- amorphous multicomponent oxide with In, Ga and Zn cations in a mole ratio of 1:3:6, O atom (bonded to 2 Ga and 1 Zn; 3.96 Å from the defect) (the higher in coupling of 2 such) at interstitial H (charge -1; as a hydroxyl; nearest metals Ga at 2.5 Å, Zn at 2.5 Å, In at 3.0 Å, In at 3.0 Å and Ga at 3.0 Å): HSE06 on r2SCAN geometries (remark: such values missed their lab check; a learned potential made the glass; it may ionize in a larger cell; metals trap two of the electrons, and in HSE06 such forms are almost never as stable as charge +1) ¹⁷O NMR quadrupolar coupling parameter C_Q 5.61 MHz
- amorphous In-Ga-Zn oxide (In:Ga:Zn = 2:1:2), O atom (bonded to 2 In and 1 Ga at 1.91 to 2.15 Å), defect-free, quenched sample 6: r2SCAN with semicore states (remark: such values missed their lab check; a learned potential made the glass; the sign means little, as η is near 1) ¹⁷O NMR quadrupolar coupling parameter C_Q -2.79 MHz
- amorphous Ga-Zn oxide (Ga:Zn = 5:1), O atom (bonded to 3 Ga; 2.51 Å from the defect) at an O vacancy (charge +2; the missing O was bonded to 3 Ga; nearest metals Ga at 2.2 Å, Ga at 2.3 Å, Ga at 2.4 Å, Ga at 2.9 Å and Ga at 3.3 Å): r2SCAN (remark: such values missed their lab check; a learned potential made the glass) ¹⁷O NMR quadrupolar coupling parameter C_Q 6.37 MHz, η (EFG) 0.44
- amorphous In-Ga mixed oxide with a molar In-to-Ga ratio of 1:2, O atom (bonded to 2 In and 1 Ga; 2.36 Å from the defect) at an O vacancy with one H 2.7 Å away (charge -1; as H on metal; the missing O was bonded to 1 In and 2 Ga; the metals nearest to the vacant site are Ga at 0.8 Å, In at 2.3 Å, Ga at 2.8 Å, Ga at 3.2 Å and Ga at 3.5 Å): LAK on r2SCAN geometries (remark: such values missed their lab check; a learned potential made the glass; metals trap two of the electrons, and in HSE06 such forms are almost never as stable as charge +1) ¹⁷O NMR quadrupolar coupling parameter C_Q 3.42 MHz
- amorphous In-Ga oxide (In:Ga = 2:1), O atom (bonded to 2 In and 1 Ga; 2.91 Å from the defect) at interstitial H (charge -1; as H on metal; nearest metals In at 1.8 Å, In at 2.3 Å, Ga at 2.5 Å, In at 3.2 Å and Ga at 3.5 Å): r2SCAN (remark: such values missed their lab check; a learned potential made the glass; usually not the lowest form at this charge; the sign means little, as η is near 1) ¹⁷O NMR quadrupolar coupling parameter C_Q -6.10 MHz, η (EFG) 0.90
- amorphous multicomponent oxide with In, Ga and Zn cations in a mole ratio of 2:3:1, O atom (bonded to 1 In and 2 Ga at 1.87 to 2.26 Å), melt-quench model no. 3, without defects: LAK on r2SCAN geometries (remark: such values missed their lab check; a learned potential made the glass; the sign means little, as η is near 1) ¹⁷O NMR quadrupolar coupling parameter C_Q -2.99 MHz
- amorphous Ga-Zn mixed oxide with a molar Ga-to-Zn ratio of 2:1, O atom (neighbours Ga at 1.92 Å (which has 4 O), Ga at 1.98 Å (3 O), Ga at 2.03 Å (5 O), Zn at 2.18 Å (4 O); 2.8 Å from the defect) at interstitial H (charge -1; as H on metal; nearest metals Ga at 1.5 Å, Ga at 3.3 Å, Zn at 3.3 Å, Ga at 3.3 Å and Ga at 3.4 Å): LAK on r2SCAN geometries (remark: such values missed their lab check; a learned potential made the glass; usually not the lowest form at this charge; includes a lasting rearrangement of the glass; the sign means little, as η is near 1) ¹⁷O NMR quadrupolar coupling parameter C_Q 2.23 MHz, η (EFG) 0.91
- amorphous form of Ga<sub>2</sub>O<sub>3</sub>, O atom (bonded to 3 Ga; 3.61 Å from the defect) at an O vacancy holding one H (charge +1; as H on metal; the missing O was bonded to 3 Ga; nearest metals Ga at 1.8 Å, Ga at 2.1 Å, Ga at 2.4 Å, Ga at 3.2 Å and Ga at 3.5 Å): r2SCAN (remark: such values missed their lab check; a learned potential made the glass) ¹⁷O NMR quadrupolar coupling parameter C_Q 6.33 MHz, η (EFG) 0.37
- amorphous multicomponent oxide with In, Ga and Zn cations in a mole ratio of 1:1:2, O atom (bonded to 1 In, 1 Ga and 1 Zn; 2.78 Å from the defect) at an O vacancy with one H 2.1 Å away (charge -1; as H on metal; the missing O was bonded to 2 Ga and 1 Zn; the metals nearest to the vacant site are Ga at 1.4 Å, Ga at 1.4 Å, Zn at 2.1 Å, In at 3.1 Å and Zn at 3.1 Å): r2SCAN (remark: such values missed their lab check; a learned potential made the glass; metals trap two of the electrons, and in HSE06 such forms are almost never as stable as charge +1) ¹⁷O NMR quadrupolar coupling parameter C_Q 5.16 MHz, η (EFG) 0.64
- amorphous In-Ga mixed oxide with a molar In-to-Ga ratio of 1:1, O atom (bonded to 1 In and 2 Ga; 3.64 Å from the defect) at an O vacancy (charge +2; the missing O was bonded to 3 In and 1 Ga; nearest metals In at 2.0 Å, In at 2.1 Å, Ga at 2.3 Å, In at 2.5 Å and Ga at 3.3 Å): LAK on r2SCAN geometries (remark: such values missed their lab check; a learned potential made the glass) ¹⁷O NMR quadrupolar coupling parameter C_Q 5.72 MHz
- amorphous In-Zn oxide (In:Zn = 2:1), O atom (bonded to 2 In and 2 Zn; 2.93 Å from the defect) at interstitial H (charge +1; as a hydroxyl; nearest metals Zn at 2.4 Å, Zn at 2.5 Å, Zn at 2.5 Å, In at 2.8 Å and Zn at 2.9 Å): HSE06 on r2SCAN geometries (remark: such values missed their lab check; a learned potential made the glass; the sign means little, as η is near 1) ¹⁷O NMR quadrupolar coupling parameter C_Q -2.40 MHz
- amorphous multicomponent oxide with In, Ga and Zn cations in a mole ratio of 3:2:1, O atom (bonded to 3 In and 1 Zn at 2.00 to 2.27 Å), melt-quench model no. 7, without defects: r2SCAN with semicore states (remark: such values missed their lab check; a learned potential made the glass; the sign means little, as η is near 1) ¹⁷O NMR quadrupolar coupling parameter C_Q -1.45 MHz
- amorphous multicomponent oxide with In, Ga and Zn cations in a mole ratio of 3:1:1, O atom (bonded to 1 In and 2 Ga; 3.81 Å from the defect) at interstitial H (charge -1; as a hydroxyl; nearest metals Ga at 2.4 Å, In at 2.5 Å, In at 2.6 Å, Ga at 2.9 Å and In at 3.1 Å): HSE06 on r2SCAN geometries (remark: such values missed their lab check; a learned potential made the glass; it may ionize in a larger cell; metals trap two of the electrons, and in HSE06 such forms are almost never as stable as charge +1; includes a lasting rearrangement of the glass) ¹⁷O NMR quadrupolar coupling parameter C_Q 5.89 MHz
- amorphous In-Ga mixed oxide with a molar In-to-Ga ratio of 1:5, O atom (bonded to 1 In and 2 Ga at 1.86 to 2.04 Å), melt-quench model no. 7, without defects: r2SCAN with semicore states (remark: such values missed their lab check; a learned potential made the glass) ¹⁷O NMR quadrupolar coupling parameter C_Q 5.19 MHz
- amorphous In2O3, O atom (bonded to 3 In; 3.01 Å from the defect) at an O vacancy holding one H (charge -1; as H on metal; the missing O was bonded to 3 In; nearest metals In at 1.7 Å, In at 1.9 Å, In at 2.2 Å, In at 3.3 Å and In at 3.7 Å): r2SCAN (remark: such values missed their lab check; a learned potential made the glass; the structure isn't a minimum in HSE06; it may ionize in a larger cell; metals trap two of the electrons, and in HSE06 such forms are almost never as stable as charge +1) ¹⁷O NMR quadrupolar coupling parameter C_Q 4.73 MHz, η (EFG) 0.48
- amorphous In-Zn oxide (In:Zn = 1:5), O atom (bonded to 4 Zn; 3.49 Å from the defect) at two interstitial H from a split H2 (charge 0; as one H on metal and a hydroxyl; the metals nearest to either H are Zn at 1.6 Å, Zn at 2.4 Å, Zn at 2.5 Å, In at 2.6 Å and In at 2.7 Å): LAK on r2SCAN geometries (remark: such values missed their lab check; a learned potential made the glass; includes a lasting rearrangement of the glass) ¹⁷O NMR quadrupolar coupling parameter C_Q 1.45 MHz